First-principles data

r2SCAN meta-GGA predicts that Nb2MoGe2 (P4/mbm) has a stiffness matrix element C33 of 273.6 GPa, a stiffness matrix element C44 of 131.8 GPa, a Poisson's ratio (Voigt–Reuss–Hill average) of 0.276, a speed of sound (longitudinal, polycrystalline) of 6.202 km/s, a polycrystalline transverse sound velocity of 3.451 km/s and a Debye temperature from elastic wave velocities of 452.0 K.

LC-ωPBE+SOC predicts that rhombohedral Ba2AuP (R3m, #160) has a stiffness matrix element C33 of 39.89 GPa, a stiffness matrix element C44 of 11.86 GPa, a Poisson's ratio (Voigt–Reuss–Hill average) of 0.274, a speed of sound (longitudinal, polycrystalline) of 2.777 km/s, a polycrystalline transverse sound velocity of 1.550 km/s and a Debye temperature from elastic wave velocities of 153.3 K.